First-principles data

NiP2 [Pa-3], on the lattice of PtP2 by LDA => calculated band gap 0.00 eV; vs observed: unstrained NiP2 (monoclinic, C2/c): band gap 0.5 eV (polycrystal, thermal gap extrapolated to 0 K, resistivity vs temperature)
Pt6CuSb [#139] by vdW-DF3-opt1 => calculated band gap 0.00 eV
WRe2S4Se2 [P-6m2] by LDA => calculated band gap 0.00 eV
Zr2IrNi3Si4 [#115], biaxially strained by -0.5% in the (001) plane by HSE06 => calculated band gap 0.00 eV
Au3Bi [#139] by r2SCAN => calculated band gap 0.00 eV
C5H10F6N2O4S2 [#14] by DD-RSH-CAM => calculated band gap 10.95 eV
In6GaAs2Sb5 [#160] by OFR2 => calculated band gap 0.00 eV
Y2Ir6B [Fm-3m], +2% biaxial strain in the (001) plane by PBEsol => calculated band gap 0.00 eV
Lu2OIBr [#12] by HSE06+D3(BJ) => calculated band gap 0.53 eV
Mg4Hg3Se3Te4 [#160], at the lattice parameters of Cd4Hg3Se3Te4 by HSE06 => calculated band gap 0.84 eV
Ca6HfS8 [#225], -3% axial strain in the [111] direction by SOGGA11-X => calculated band gap 4.94 eV
TiFe3Al2 [#123], biaxially strained by -3.6% in the (001) plane by PBEsol => calculated band gap 0.00 eV